AuCu$_7$ in Fm$\bar{3}$m / HSEsol / density of states within about 0.2 eV of the Fermi energy 0.232 states/eV per atom
Ni$_6$Pd$_2$Pt in C2/m / BEEF-vdW / density of states within about 0.2 eV of the Fermi energy 1.538 states/eV per atom / DOS spin polarization near E$_F$ -75.61 % / highest spin moment of any atom 0.734 Bohr magnetons
La$_2$LiMgRu$_2$Si$_4$ in C222, -1.5% equibiaxial strain in (001) / vdW-DF2 / density of states within about 0.2 eV of the Fermi energy 0.821 states/eV per atom / E$_{strained}$ − E$_{unstrained}$ 4.100 meV per atom / direction-averaged in-plane stress σ$_{ip}$ (positive for tension) -2.236 GPa
MnP-type molybdenum monoarsenide, uniaxially strained by -0.75% along [010] / PBEsol / density of states within about 0.2 eV of the Fermi energy 0.588 states/eV per atom / E$_{strained}$ − E$_{unstrained}$ 0.505 meV per atom / applied uniaxial stress (σ > 0 for tension) -1.368 GPa
Pd5Pt in P-62m / MS-PBEl / density of states within about 0.2 eV of the Fermi energy 1.992 states/eV per atom
beta-diplatinum silicide, under +4.5% shear between [1$\bar{1}$00] and [11$\bar{2}$0] / HSE06 / density of states within about 0.2 eV of the Fermi energy 0.156 states/eV per atom
Mo$_7$Ta in P4/mmm / MS-PBEl / density of states within about 0.2 eV of the Fermi energy 0.500 states/eV per atom
Ba2PtNi3 in R-3m, +2% uniaxial strain along [0001] / r2SCAN+SOC / density of states within about 0.2 eV of the Fermi energy 0.497 states/eV per atom / E$_{strained}$ − E$_{unstrained}$ 1.712 meV per atom / applied uniaxial stress (σ > 0 for tension) 1.427 GPa
MnRu$_2$ in P$\bar{3}$m1 / HSE06 (remark: not the ground state) / density of states within about 0.2 eV of the Fermi energy 0.769 states/eV per atom / DOS spin polarization near E$_F$ -29.88 % / highest spin moment of any atom 3.856 Bohr magnetons
Ag$_4$La$_5$Sn in P4/mmm / vdW-DF3-opt2 / density of states within about 0.2 eV of the Fermi energy 1.074 states/eV per atom
CoGe$_6$La in P4/mmm / BEEF-vdW (remark: doubtful) / density of states within about 0.2 eV of the Fermi energy 0.667 states/eV per atom
C$_3$CrNb$_4$Ta in Cm / HSE06 / density of states within about 0.2 eV of the Fermi energy 0.340 states/eV per atom
NbZr in Pmm2, lattice fixed to that of TaNb / BEEF-vdW / density of states within about 0.2 eV of the Fermi energy 1.641 states/eV per atom
Co$_2$Mg$_3$Y$_2$ in Cmmm, under +1.2% shear between [100] and [010] / HSE06 / density of states within about 0.2 eV of the Fermi energy 0.344 states/eV per atom / E$_{strained}$ − E$_{unstrained}$ 0.359 meV per atom / shearing stress 0.421 GPa
Ag$_2$SeTe$_2$ in C2/m, (001) plane strained biaxially by -4.5%, remaining dimensions unchanged / PBEsol / density of states within about 0.2 eV of the Fermi energy 0.438 states/eV per atom / direction-averaged in-plane stress σ$_{ip}$ (positive for tension) -6.972 GPa
AgPd$_2$W in P4/mmm, under 16 GPa pressure / PBEsol / density of states within about 0.2 eV of the Fermi energy 0.927 states/eV per atom / mean Fermi speed 3.751 10⁵ m/s
Au$_4$Li in Immm / r2SCAN+rVV10 / density of states within about 0.2 eV of the Fermi energy 0.269 states/eV per atom
In3BN2P2 in P3m1, -1.2% biaxial strain in the (0001) plane / r2SCAN / density of states within about 0.2 eV of the Fermi energy 0.087 states/eV per atom / E$_{strained}$ − E$_{unstrained}$ 3.365 meV per atom / direction-averaged in-plane stress σ$_{ip}$ (positive for tension) -2.446 GPa
Pt$_7$Zr in Fm$\bar{3}$m, uniaxially strained by +1.5% along [111] / v2-sregTM / density of states within about 0.2 eV of the Fermi energy 0.991 states/eV per atom
PbGeSi in P-3m1, +2.4% biaxial strain in the (0001) plane, other dimensions held / SCAN / density of states within about 0.2 eV of the Fermi energy 0.490 states/eV per atom
In$_4$LiY$_5$ in P4/mmm, under 2 GPa pressure / r2SCAN / density of states within about 0.2 eV of the Fermi energy 0.606 states/eV per atom
CuSeTeV$_6$ in P$\bar{6}$ / rMS-RPBEl / density of states within about 0.2 eV of the Fermi energy 0.885 states/eV per atom
AuNi5 in C2/m, at 16 GPa / TM / density of states within about 0.2 eV of the Fermi energy 1.343 states/eV per atom / DOS spin polarization near E$_F$ -75.55 % / highest spin moment of any atom 0.676 Bohr magnetons
Co$_3$Ga$_4$Pt in R3 / LAK / density of states within about 0.2 eV of the Fermi energy 0.457 states/eV per atom / DOS spin polarization near E$_F$ -63.69 % / highest spin moment of any atom 1.393 Bohr magnetons